Computed values

a-InGaZnO4 model prepared by cooling at 3 K/ps, O atom (bonded to 1 In and 3 Zn; 2.70 Å from the defect) at interstitial H (charge -1; as H on metal; nearest metals Zn at 1.7 Å, Ga at 1.8 Å, Ga at 3.0 Å, Zn at 3.3 Å and Ga at 3.3 Å) by HSE06 on r2SCAN geometries (remark: such values missed their lab check; a learned potential made the glass; usually not the lowest form at this charge; includes a lasting rearrangement of the glass) -> NQCC C_Q for ¹⁷O -1.01 MHz